r2SCAN+U run on Cs3CaCu4(SO4)8 (P1) finished: ρ = 3.54 g/cc, formation energy with respect to competing phases = 71 meV/atom